Computed values

amorphous GeSe, reaction Ge-Ge + HCl → Ge-Cl + H-Ge of one molecule with one Ge-Ge bond, at one 2.5 Å bond picked as typical, with the attacked Ge bonded to 3 Se and 1 Ge, and the leaving Ge to 4 Ge at angles of 82°, 107° and 112° to the bond, with the molecule beside it, before it reacts by r²SCAN+rVV10 (remark: a learned potential made the glass) => net charge on the attacked Ge by Bader partitioning 0.75 e, net atomic charge of the leaving Ge from Bader analysis 0.08 e, partial charge (Bader) on the molecule's Cl -0.42 e, atoms-in-molecules (AIM) net charge of the transferred hydrogen 0.33 e